{"compound": "tetragonal Pt2CuZn", "space_group": "P4/mmm, no. 123", "method": "vdW-DF-cx", "density of electronic states g(E) within roughly 0.4 eV on either side of the Fermi level [states/eV per atom]": 0.555}
{"compound": "tetragonal Mg3HfNi4 (110) surface", "space_group": "P4/mmm, no. 123", "system": "film 4.3 angstroms in thickness", "method": "PBEsol", "density of electronic states g(E) within roughly 0.2 eV on either side of the Fermi level [states/eV per atom]": 0.616}
{"compound": "tetragonal Na2TlNbO4", "space_group": "I-42m, no. 121", "method": "r2SCAN", "50th-percentile optical transition energy [eV]": 7.436}
{"compound": "monoclinic In4TeS3", "space_group": "Pm, no. 6", "system": "Se dopant on a Te site (SeTe), substituted fraction x = 1/4", "method": "PBEsol", "substitution energy [eV]": -0.58}
{"compound": "rhombohedral Ga2Al3P5 (11-20) surface", "space_group": "R3m, no. 160", "system": "film 5.8 angstroms in thickness", "method": "HSEsol", "calculated bandgap energy [eV]": 1.09}
{"compound": "Ni3Ti-type TiPd3", "system": "Mo dopant on a Ti site (MoTi) (site 2 of 2), substituted fraction x = 1/12", "method": "HSE06", "remark": "doubtful: it includes the strain energy of another functional's geometry", "substitution energy [eV]": 3.70}
{"compound": "rhombohedral CaPdAlGe", "space_group": "R3m, no. 160", "method": "rev-vdW-DF2", "density of electronic states g(E) within roughly 0.4 eV on either side of the Fermi level [states/eV per atom]": 0.476}
{"compound": "triclinic CuNb2O6 (100) surface", "space_group": "P-1, no. 2", "system": "film 10.9 angstroms in thickness", "method": "PBEsol", "remark": "not the ground state", "magnetic moment [μ_B/atom]": 0.11}
{"compound": "alpha′-Ag3In", "system": "Pd dopant on an In site (PdIn), substituted fraction x = 1/8", "method": "SG4", "density of electronic states g(E) within roughly 0.4 eV on either side of the Fermi level [states/eV per atom]": 0.293}
{"compound": "orthorhombic YIrGa (001) surface", "space_group": "Pnma, no. 62", "system": "film 11.5 angstroms in thickness", "method": "SCAN+rVV10", "density of electronic states g(E) within roughly 0.2 eV on either side of the Fermi level [states/eV per atom]": 0.624}
{"compound": "tetragonal Pt4NaNi11", "space_group": "P4/mmm, no. 123", "system": "pair arrangement: intermediate", "method": "SevenNet-l3i5 (machine-learned potential)", "energy of the pair relative to the two isolated defects [eV]": -0.050}
{"compound": "monoclinic TaWMoSe6", "space_group": "Cm, no. 8", "method": "r²SCAN+rVV10", "lattice parameter a [Å]": 13.00, "lattice parameter b [Å]": 3.360, "c [Å]": 10.09}
{"compound": "Li4SrBi2", "space_group": "R-3m", "system": "(10-10) surface, 4.1 Å film", "method": "TASK", "work function φ [eV]": 2.30}
{"compound": "YScPd2", "space_group": "Fm-3m", "system": "(110) surface, 7.1 Å film", "method": "HSE06", "density of electronic states g(E) within roughly 0.2 eV on either side of the Fermi level [states/eV per atom]": 0.512}
{"compound": "orthorhombic Mg2GaSbN4", "space_group": "Pmn2_1, no. 31", "system": "Pb dopant on a Ga site (PbGa), substituted fraction x = 1/4", "method": "HSE06", "calculated width of the largest electronic gap close to E_F [eV]": 1.821, "calculated energy gap between occupied and unoccupied states [eV]": 0.000}
{"compound": "TiNiSi-type YPdAl", "system": "neutral Al interstitial (Al_i), 24-site supercell", "method": "HSEsol", "density of electronic states g(E) within roughly 0.4 eV on either side of the Fermi level [states/eV per atom]": 0.419}